diffusion of the pair of substitutional Si and a vacancy on Ni sites along the coincidence interface of NiAl(110) with Si-terminated 3C-SiC(111), commensurate 10:14 interface supercell, rotated 10.9°, SiC strained 1.4%/-0.6% | r2SCAN (remark: this method missed its lab check; an idealized interface; a path might leave an antisite behind) | migration barrier (along [001]): 3.33 eV | migration barrier (along [1-10]): 3.18 eV
wurtzite AlN (space group P63mc), Ca on Al's site next to Sc on Al's site, charge +1, spin 1, about Cs symmetry, nucleus: N with 3 Al at 1.90 to 1.94 Å and 1 Ca at 2.22 Å, with the most spin, mean of 2 alike | HSE06 | isotropic ¹⁴N hyperfine coupling a: 11.6 MHz | axial ¹⁴N hyperfine coupling b (A∥ = a + 2b): 17.9 MHz | quadrupole coupling eQVzz/h of ¹⁴N: 5.20 MHz | field-gradient asymmetry η: 0.02 | net spin on the atom (in its Voronoi cell): 0.755 electrons | net s spin on the atom (in its PAW sphere): 0.018 electrons
w-Al₀.₆₇Sc₀.₃₃N(0001) capacitor (W(110) electrodes, shorted, V = 0), 8 cation planes thick, ordered alloy with zigzag chains of the rarer cation, bcc W strained to fit the film, abrupt single-domain model, with 2/3 N added for each outermost cation at its top interface, polarized away from the top interface | r2SCAN+rVV10 (remark: not checked against measurements; an electrode reconstructed) | out-of-plane zero-field polarization of the structure in the film's middle (counted from the layered hexagonal structure): 104.2 μC/cm² | electric displacement field in the film's middle: 102.9 μC/cm² | out-of-plane strain in the film's middle (relative to the bulk at the same in-plane lattice): -0.3 %
clean Al(111), ordered monolayer of the phosphonic acid C11H23O3P (R-PO(OH)2 → RPO3H* + ½ H2, R = undec-10-enyl), molecular coverage 3.63 nm⁻², 1 per periodic cell | rev-vdW-DF2 (remark: this kind of calculation missed its lab check; such tilts were far too large) | tilt of the tails from the surface normal: 52 degrees
cubic BN (F-43m) with a 3.12% Si fraction on the N sublattice (2.7×10²¹ cm⁻³), periodic doping, neutral charge state, lattice vectors held at pristine r2SCAN values, 3m symmetry at the dopant, SOC off | r2SCAN (remark: not checked against measurements; another form is close in energy, and other methods may prefer it; other states lie between the host-like edges) | computed change in the band gap on doping (between the host-like band edges): 0.414 eV
gallium phosphide (GaP), Ga-site Zr, charge -1, spin 1, about Td symmetry, nucleus: Zr with 4 P at 2.51 to 2.52 Å, part of the defect and with the most spin | HSE06 (remark: hardly checked against measurements for such a metal; much of the isotropic part may be the PAW potential's error; the isotropic part is numerically unsure by about 3 MHz; the orbital term is left out, and may be large; the isotropic part lacks core polarization) | principal ⁹¹Zr hyperfine value (smallest in size): 44.1 MHz | principal ⁹¹Zr hyperfine value (middle in size): 44.1 MHz | principal ⁹¹Zr hyperfine value (largest in size): 44.1 MHz
amorphous Ga-Zn oxide (Ga:Zn = 5:1), Ga atom (with a share of the trapped electrons; neighbours O at 1.95, 1.96, 2.00 and 2.05 Å; nearest metal Ga at 2.46 Å; 1.81 Å from the defect) at an O vacancy (charge 0; the missing O was bonded to 3 Ga and 1 Zn; nearest metals Ga at 1.6 Å, Ga at 1.8 Å, Ga at 2.1 Å, Zn at 2.7 Å and Ga at 3.5 Å) | r2SCAN (remark: a learned potential made the glass) | gain of s electrons in the atom's sphere (relative to the same atom without the defect): 0.08
Ti at the coincidence interface between Cu(111) and bilayer graphene, solute coverage of one atom per 0.66 nm², surface unit cells matched 12:13, relative rotation 16.1°, -1.5% and -1.5% strain on graphene | r2SCAN+rVV10 (remark: not checked against measurements; an idealized interface, with no sites tried inside the graphene) | segregation energy from a substitutional site in bulk Cu (negative if bound) (most stable site): -0.13 eV
one Cd atom on free-standing monolayer GaS with one S vacancy in the upper face | RPBE on r2SCAN+rVV10 geometries (remark: the same calculation in r2SCAN+rVV10 missed its lab check) | energy relative to the free atom (at the transition state for passing through): 2.36 eV | energy relative to an adatom on the pristine sheet (at the transition state for passing through): 2.22 eV
β-silicon nitride, Si-site Rh, charge -1, spin 1, about C1 symmetry, nucleus: Si with 4 N at 1.66 to 1.75 Å, 3.07 Å from the atom with the most spin | HSE06 | net spin on the atom (in its Voronoi cell): 0.012 electrons | net s spin on the atom (in its PAW sphere): 0.002 electrons | net p spin on the atom (in its PAW sphere): 0.003 electrons | net d spin on the atom (in its PAW sphere): 0.005 electrons
hydrogen loss from adsorbed SiH₂N(CH₃)₂ (SiH₂N(CH₃)₂* → SiHN(CH₃)₂* + H*) on the Mo/Si-terminated (110) slab of tetragonal MoSi₂ | harmonic transition-state theory on RPBE//rev-vdW-DF2 | log10 of the forward rate constant in s⁻¹ (200 °C): 12.5 | log10 of the forward rate constant in s⁻¹ (300 °C): 12.8 | log10 of the forward rate constant in s⁻¹ (400 °C): 13.0 | log10 of the backward rate constant in s⁻¹ (300 °C, per site at unit coverages): 12.3
boron nitride (BN) (space group F4̄3m, #216), defect pair of N-site O and N-site C, charge +1, spin 1/2, about C1 symmetry, nucleus: C with 4 B at 1.53 to 1.72 Å, part of the defect and with the most spin | PBEsol on HSE06 geometries | isotropic ¹³C hyperfine coupling a: 9.99 MHz | axial ¹³C hyperfine coupling b (A∥ = a + 2b): 28.6 MHz | net spin on the atom (in its Voronoi cell): 0.247 electrons
F-terminated Si₀.₅Ge₀.₅(100)-(2×1) surface with one F per dimer atom, etch step H(g) → H (on its neighbour Si), with the surface's Ge-Si parted (the first reaction of H• near the Ge-Si back bond of (*Si)2GeF2; once the site has reacted with 1 F2), near the site: one Si atom starts bonded to Si at 2.35, Ge at 2.39, Ge at 2.39, Ge at 2.40 Å, 1.22 nm² cell | r2SCAN+rVV10 (remark: this method missed its lab check on barriers; another bond may react more easily; no saddle was found; one random arrangement of the alloy; semilocal DFT tends to lower or remove radicals' barriers) | activation barrier (from the start of the path): 0.00 eV
gaseous RhO(hfac)(CO), hfac: hexafluoroacetylacetonate | ωB97M-V//ωB97X-D3(BJ) (remark: the singlet is spin-contaminated, so the true gap may be twice this) | energy of the singlet relative to the triplet: 33.2 kJ/mol
amorphous indium-zinc oxide (1:5 In:Zn), O atom (bonded to 4 Zn; 3.19 Å from the defect) at an O vacancy (charge +2; the missing O was bonded to 4 Zn; nearest metals Zn at 2.2 Å, Zn at 2.2 Å, Zn at 2.3 Å, Zn at 2.6 Å and In at 2.9 Å) | HSE06 on r2SCAN geometries (remark: such values missed their lab check; a learned potential made the glass) | quadrupole coupling C_Q of ¹⁷O: 4.78 MHz
Si DB backed by three Si atoms near the Si(001)/HfO₂ interface, 0.7 Å into the Si from interface 2, the lower (001) face of Si against HfO2, total charge 0, reaction: Si-H + H2O → Si-OH + H2 | r2SCAN (remark: one path at one site in one model; an end point may not be fully relaxed; more than one step, with one saddle converged; not checked against measurements) | forward barrier: 0.75 eV